We ran CHGNet 0.3.0 (machine-learned potential) on HfVO₄ (P2₁/c) (remark: without LO-TO splitting) and found that its ω_max(Γ) is 722 cm⁻¹.